{"formula": "FeB-type TiSi", "sg": "Pnma", "case": "+1% biaxial strain in the (001) plane", "xc": "PBEsol+DMFT", "largest local d moment surviving at long times in the paramagnet [μ_B]": 0.070, "max. instantaneous d moment [μ_B]": 1.639, "quasiparticle mass enhancement": 1.139}
{"formula": "Ag2CdSnSe4", "sg": "I-42m", "xc": "hybrid DFT (HSE06)", "calculated bandgap [eV]": 0.8}